DFT results

We ran r2SCAN+rVV10 on the 8-formula-unit SrTiO3 perovskite supercell with 6 Ba substituted for Sr and 6 Hf for Ti (one quasi-random cell, stress-free, space group Cm) (remark: not checked against measurements) and found that its average bond length d_av of Sr is 2.834 Å, its minimum bond length around Sr is 2.677 Å, its effective co-ordination number of strontium is 11.2, its maximum deviation of strontium from its ideal crystallographic position is 0.11 Å, its average bond length d_av of Ba is 2.896 Å and its minimum bond length around Ba is 2.743 Å.
We ran r2SCAN+rVV10 on a (111)-oriented SrZrO3/BaZrO3 perovskite superlattice (1 and 1 cation planes in turn, stress-free, space group Pmn21) (remark: not checked against measurements) and found that its average bond length d_av of Sr is 2.749 Å, its minimum bond length around Sr is 2.577 Å, its effective co-ordination number of strontium is 8.5, its maximum deviation of strontium from its ideal crystallographic position is 0.14 Å, its average bond length d_av of Ba is 2.885 Å and its minimum bond length around Ba is 2.675 Å.